Simulation summary

monoclinic HfO2 in P21/c, P on Hf's site, net spin 1 μB at charge 0 and 0 μB at charge -1
functional: DD-r2SCAN
remark: one charge is never the lowest (negative U)
mass-weighted displacement ΔQ between the charge states (0/-1): 2.20 amu^½ Å
largest displacement of an atom between the charge states (0/-1): 0.14 Å